| formula | space group | method | result |
|---|---|---|---|
| BeAg2SiTe4 | #121 | MACE-MPA-0 (machine-learned potential) | lowest zone-center optical phonon frequency (negative if imaginary) 47.36 cm⁻¹ |
| Cr$_4$Zn$_2$CN | P$\bar{3}$m1 | DFT (r2SCAN) | lowest zone-center optical phonon frequency (negative if imaginary) 89.40 cm⁻¹ |
| CdAl$_2$Te$_4$ | P$\bar{4}$2m | DFT (LDA) | lowest zone-center optical phonon frequency (negative if imaginary) 49.59 cm⁻¹; mean electronic dielectric constant ε$_∞$ 8.620; isotropically averaged refractive index n(λ → ∞) 2.936 |
| Mo$_3$Co$_3$Cu | R3m | SevenNet-0 (machine-learned potential) | lowest zone-center optical phonon frequency (negative if imaginary) 34.77 cm⁻¹ |